First-principles data

a single HCl molecule on suspended graphene with a one-ring hexavacancy whose 6 edge carbons are substituted by nitrogen was studied in transition-state theory on HSE06-D3(BJ) on r2SCAN+rVV10 geometries (remark: not checked against measurements; rough, by a factor of ten or more; no tunnelling), where its log10 of the rate of crossing the barrier through the sheet in s⁻¹ (per opening, from the gas at 1 bar, 25 °C) equals -7.2 and its log10 of the rate of crossing the barrier through the sheet in s⁻¹ (per opening, from the gas at 1 bar, 400 °C) equals -0.6. one CH4 molecule on free-standing monolayer h-BN with a four-atom hole (one N and its three neighbours) whose 6 rim atoms are replaced by O was studied in transition-state theory on r2SCAN+rVV10 (remark: not checked against measurements; rough, by a factor of ten or more; no tunnelling), where its log10 of the rate of crossing the barrier through the sheet in s⁻¹ (per opening, from the gas at 1 bar, 25 °C) equals -29.1, its log10 of the prefactor for crossing the barrier through the sheet in s⁻¹ (per opening, from the gas at 1 bar, 25 °C) equals 2.7, its log10 of the rate of crossing the barrier through the sheet in s⁻¹ (per opening, from the gas at 1 bar, 400 °C) equals -10.0 and its log10 of the prefactor for crossing the barrier through the sheet in s⁻¹ (per opening, from the gas at 1 bar, 400 °C) equals 4.1.